Calculated properties

We ran r2SCAN meta-GGA on Ta on B's site in zinc-blende BP (F-43m) (charge +2, Ta relaxed off the site) and found that its length of each of the 3 shortest Ta–P contacts, counting neighbors of Ta and of its unrelaxed position is 2.28 Å, its Ta–P stretching force constant for the 3 nearest P atoms among the neighbors of Ta and of its initial site is 19.3 eV/Å², its length of each of the 3 shortest Ta–B contacts, counting neighbors of Ta and of its unrelaxed position is 2.58 Å, its Ta–B stretching force constant for the 3 nearest B atoms among the neighbors of Ta and of its initial site is 2.0 eV/Å², its distance r(Ta–P) to the 4th nearest P (counting atoms neighbouring Ta or its site before relaxation) is 2.66 Å and its radial force constant for the 4th shortest Ta–P contact (counting P atoms neighbouring Ta or its unrelaxed site) is 3.7 eV/Å².